Q: What does DFT (r2SCAN) give for the (0001) facet of zirconium lead carbide Zr₄Pb₃C₂ (P3m1, trigonal) (remark: on the first side of (0001), next to Pb)?
A: The r2SCAN E_act for H₂O_ads dissociation is 1.45 eV, the r2SCAN E_act for surface dissociation of H₂O (gas-phase initial state) is 1.35 eV, the r2SCAN energy of H₂O fragments coadsorbed on neighboring sites is 0.99 eV and the H₂O dissociation TS energy (r2SCAN) is 1.35 eV.

Q: What does DFT (r2SCAN) give for the (0001) facet of W-Ru compound WRu₇ (P6̄m2, hexagonal) (remark: on the WRu3 side of (0001), O next to W, H to Ru and W)?
A: The r2SCAN E_act for H₂O_ads dissociation is 0.52 eV and the H₂O dissociation TS energy (r2SCAN) is -0.13 eV.

Task: estimate the DFT (r2SCAN) result for the (114) facet of Fe₂Co₄PdPt₈Al (P4/mmm, tetragonal) (remark: on (114), O next to Fe, H to Pt).
Answer: r2SCAN E_act for H₂O_ads dissociation 0.57 eV

Q: What does DFT (r2SCAN) give for the (010) facet of cobalt molybdenum nitride Co₂MoN₃ (Imm2, orthorhombic) (remark: on (010), O next to Co, H to N)?
A: The r2SCAN E_act for H₂O_ads dissociation is 0.36 eV, the H₂O dissociation TS energy (r2SCAN) is -0.61 eV and the r2SCAN energy of H₂O fragments coadsorbed on neighboring sites is -0.82 eV.

Task: estimate the DFT (r2SCAN) result for the (0001) surface of Pb3Bi24ThTe24S4 (R3m) (remark: on the S side of (0001), O next to Th, H to S).
Answer: r2SCAN E_act for H₂O_ads dissociation 0.66 eV, H₂O dissociation TS energy (r2SCAN) -0.15 eV and r2SCAN energy of H₂O fragments coadsorbed on neighboring sites -0.54 eV

Q: What does DFT (r2SCAN) give for the (001) facet of W₆GeSi (Pmma, orthorhombic) (remark: on (001), O next to Si, H to Ge)?
A: The r2SCAN E_act for H₂O_ads dissociation is 0.38 eV, the H₂O dissociation TS energy (r2SCAN) is 0 eV and the r2SCAN energy of H₂O fragments coadsorbed on neighboring sites is -1.24 eV.

Q: What does DFT (r2SCAN) give for the (100) facet of Cs-Hg compound CsHg (P1̄, triclinic) (remark: on (100), O next to Cs, H to Cs and Hg)?
A: The r2SCAN E_act for H₂O_ads dissociation is 0.87 eV, the r2SCAN E_act for surface dissociation of H₂O (gas-phase initial state) is 0.30 eV, the r2SCAN energy of H₂O fragments coadsorbed on neighboring sites is -0.56 eV and the H₂O dissociation TS energy (r2SCAN) is 0.3 eV.

Q: What does DFT (r2SCAN) give for the (211) facet of Co-Ni compound CoNi₇ (Fm3̄m, cubic) (remark: on the CoNi side of (211), nearest to Co and Ni)?
A: The r2SCAN E_act for H₂O_ads dissociation is 0.47 eV, the H₂O dissociation TS energy (r2SCAN) is -0.23 eV and the r2SCAN energy of H₂O fragments coadsorbed on neighboring sites is -1.47 eV.

Q: What does DFT (r2SCAN) give for the (102) facet of Pt-Al compound Pt₇Al (P4/mbm, tetragonal) (remark: on (102), O next to Al, H to Pt)?
A: The r2SCAN E_act for H₂O_ads dissociation is 0.50 eV, the H₂O dissociation TS energy (r2SCAN) is -0.3 eV and the r2SCAN energy of H₂O fragments coadsorbed on neighboring sites is -0.97 eV.

Task: estimate the DFT (r2SCAN) result for the (01-12) surface of W7Mo (R-3m) (remark: on (01−12), next to Mo and W).
Answer: r2SCAN E_act for H₂O_ads dissociation 0.45 eV, r2SCAN energy of H₂O fragments coadsorbed on neighboring sites -1.90 eV and H₂O dissociation TS energy (r2SCAN) -0.21 eV

Task: estimate the DFT (r2SCAN) result for the (104) facet of zirconium nitride Zr₁₆N₁₇ (P1̄, triclinic) (remark: on (104), O next to Zr, H to N and Zr).
Answer: r2SCAN E_act for H₂O_ads dissociation 0.09 eV and H₂O dissociation TS energy (r2SCAN) -0.86 eV

Q: What does DFT (r2SCAN) give for the (101) surface of Cu3Ga4Se8 (P-4) (remark: on the Se side of (101), O next to Ga, H to Se)?
A: The r2SCAN E_act for H₂O_ads dissociation is 0.62 eV, the H₂O dissociation TS energy (r2SCAN) is -0.47 eV and the r2SCAN energy of H₂O fragments coadsorbed on neighboring sites is -0.48 eV.

Q: What does DFT (r2SCAN) give for the (100) surface of Bi2In3S7 (Cmc21) (remark: on (100), O next to In, H to S)?
A: The r2SCAN E_act for H₂O_ads dissociation is 0.98 eV, the r2SCAN E_act for surface dissociation of H₂O (gas-phase initial state) is 0.29 eV, the r2SCAN energy of H₂O fragments coadsorbed on neighboring sites is 0.23 eV and the H₂O dissociation TS energy (r2SCAN) is 0.29 eV.

Q: What does DFT (r2SCAN) give for the (010) facet of BaSiN₂ (Cmce, orthorhombic) (remark: on (010), O next to Ba, H to Ba and N)?
A: The r2SCAN E_act for H₂O_ads dissociation is 0.03 eV and the H₂O dissociation TS energy (r2SCAN) is -0.84 eV.

Task: estimate the DFT (r2SCAN) result for the (130) facet of platinum copper boride Pt₂CuB (Cmcm, orthorhombic) (remark: on (130), O next to B, H to Pt).
Answer: r2SCAN E_act for H₂O_ads dissociation 0.30 eV and H₂O dissociation TS energy (r2SCAN) -0.21 eV

Q: What does DFT (r2SCAN) give for the (0001) facet of titanium nitride Ti₆N₇ (P3̄m1, trigonal) (remark: on (0001), O next to Ti, H to N and Ti)?
A: The r2SCAN E_act for H₂O_ads dissociation is 0.11 eV.

Task: estimate the DFT (r2SCAN) result for the (010) facet of TaWBC (Cmcm, orthorhombic) (remark: on (010), O next to Ta, H to C and Ta).
Answer: r2SCAN E_act for H₂O_ads dissociation 0.50 eV and H₂O dissociation TS energy (r2SCAN) -0.35 eV

Task: estimate the DFT (r2SCAN) result for the (100) surface of Sc5Se6S2 (P4332) (remark: on (100), O next to Sc, H to S).
Answer: r2SCAN E_act for H₂O_ads dissociation 0.66 eV, H₂O dissociation TS energy (r2SCAN) -0.45 eV and r2SCAN energy of H₂O fragments coadsorbed on neighboring sites -1.11 eV

Q: What does DFT (r2SCAN) give for the (101) facet of thallium hafnium sulfide TlHf₂S₄ (P2₁/m, monoclinic) (remark: on the S side of (101), nearest to Hf and S)?
A: The r2SCAN E_act for H₂O_ads dissociation is 0.67 eV, the H₂O dissociation TS energy (r2SCAN) is -0.16 eV and the r2SCAN energy of H₂O fragments coadsorbed on neighboring sites is -0.58 eV.

Q: What does DFT (r2SCAN) give for the (111) facet of TaNbBC (Cmcm, orthorhombic) (remark: on (111), O next to Ta, H to B and Ta)?
A: The r2SCAN E_act for H₂O_ads dissociation is 0.40 eV, the H₂O dissociation TS energy (r2SCAN) is -0.63 eV and the r2SCAN energy of H₂O fragments coadsorbed on neighboring sites is -1.95 eV.

Q: What does DFT (r2SCAN) give for the (001) facet of Pb₂MgZn₇Sn₂O₈ (P1, triclinic) (remark: on the ZnO side of (001), O next to Zn, H to O)?
A: The r2SCAN E_act for H₂O_ads dissociation is 0.30 eV and the r2SCAN energy of H₂O fragments coadsorbed on neighboring sites is -1.17 eV.

Task: estimate the DFT (r2SCAN) result for the (010) facet of TaMoBC (Cmcm, orthorhombic) (remark: on (010), O next to Ta, H to C and Ta).
Answer: r2SCAN E_act for H₂O_ads dissociation 0.51 eV and H₂O dissociation TS energy (r2SCAN) -0.34 eV

Q: What does DFT (r2SCAN) give for the (0001) facet of hafnium indium nitride Hf₈In₄N₅ (P6̄m2, hexagonal) (remark: on (0001), next to In)?
A: The r2SCAN E_act for H₂O_ads dissociation is 0.88 eV, the r2SCAN E_act for surface dissociation of H₂O (gas-phase initial state) is 0.56 eV, the r2SCAN energy of H₂O fragments coadsorbed on neighboring sites is -0.22 eV and the H₂O dissociation TS energy (r2SCAN) is 0.56 eV.

Q: What does DFT (r2SCAN) give for the (100) surface of BiZn6InSn4O6 (Pm) (remark: on the ZnO side of (100), O next to Zn, H to O)?
A: The r2SCAN E_act for H₂O_ads dissociation is 0.29 eV, the H₂O dissociation TS energy (r2SCAN) is -0.88 eV and the r2SCAN energy of H₂O fragments coadsorbed on neighboring sites is -1.16 eV.

Task: estimate the DFT (r2SCAN) result for the (100) facet of titanium niobium nitride Ti₃NbN₄ (Pm3̄m, cubic) (remark: on the TiN side of (100), O next to Ti, H to N and Ti).
Answer: r2SCAN E_act for H₂O_ads dissociation 0.28 eV and H₂O dissociation TS energy (r2SCAN) -0.38 eV

Q: What does DFT (r2SCAN) give for the (001) surface of MgCuGaSn3As6 (P21) (remark: on (001), O next to Mg, H to As)?
A: The r2SCAN E_act for H₂O_ads dissociation is 0.62 eV and the r2SCAN energy of H₂O fragments coadsorbed on neighboring sites is -0.53 eV.

Q: What does DFT (r2SCAN) give for the (001) facet of Ni-Cu compound Ni₃Cu₂ (I4/mmm, tetragonal) (remark: on (001), next to Cu)?
A: The r2SCAN E_act for H₂O_ads dissociation is 0.95 eV, the r2SCAN E_act for surface dissociation of H₂O (gas-phase initial state) is 0.65 eV, the r2SCAN energy of H₂O fragments coadsorbed on neighboring sites is -0.22 eV and the H₂O dissociation TS energy (r2SCAN) is 0.65 eV.

Task: estimate the DFT (r2SCAN) result for the (101) facet of Mg-Ni-Pt-Zn compound MgNi₂Pt₉Zn₄ (Pmmm, orthorhombic) (remark: on the MgNiPt5Zn side of (101), O next to Mg, H to Pt).
Answer: r2SCAN E_act for H₂O_ads dissociation 0.79 eV and H₂O dissociation TS energy (r2SCAN) -0.01 eV

Task: estimate the DFT (r2SCAN) result for the (113) facet of lanthanum nickel germanide LaNi₃Ge₃ (C2/m, monoclinic) (remark: on (113), O next to La, H to Ge and La).
Answer: r2SCAN E_act for H₂O_ads dissociation 0.53 eV, H₂O dissociation TS energy (r2SCAN) -0.3 eV and r2SCAN energy of H₂O fragments coadsorbed on neighboring sites -0.78 eV

Task: estimate the DFT (r2SCAN) result for the (114) facet of Sc-Fe-Co-Pt compound ScFe₂Co₄Pt₉ (P4/mmm, tetragonal) (remark: on (114), O next to Sc, H to Pt and Sc).
Answer: r2SCAN E_act for H₂O_ads dissociation 0.47 eV

Q: What does DFT (r2SCAN) give for the (0001) facet of lead zirconium nitride Pb₆Zr₁₅N₁₀ (P3̄m1, trigonal) (remark: on (0001), next to Pb)?
A: The r2SCAN E_act for H₂O_ads dissociation is 2.13 eV, the r2SCAN E_act for surface dissociation of H₂O (gas-phase initial state) is 2.03 eV, the r2SCAN energy of H₂O fragments coadsorbed on neighboring sites is 1.78 eV and the H₂O dissociation TS energy (r2SCAN) is 2.03 eV.

Task: estimate the DFT (r2SCAN) result for the (111) facet of tau-boride Ni₂₁B₆Sb₂ (remark: on (111), nearest to Ni).
Answer: r2SCAN E_act for H₂O_ads dissociation 1.13 eV, r2SCAN E_act for surface dissociation of H₂O (gas-phase initial state) 0.53 eV, r2SCAN energy of H₂O fragments coadsorbed on neighboring sites -0.64 eV and H₂O dissociation TS energy (r2SCAN) 0.53 eV